Calculated properties

scheelite-type ZrGeO₄, pressurized to 5 GPa by DFT-PBEsol => shear modulus (Hill average) 96.38 GPa, Young's modulus (Hill average) 255.7 GPa, elastic constant C11 433.4 GPa, elastic constant C12 191.9 GPa, elastic constant C13 154.1 GPa
CuO (Pca21), on the lattice of SnO by PBEsol+DMFT => largest lasting moment of a d shell in the paramagnet 0.800 μB, largest instantaneous moment of a d shell 0.929 μB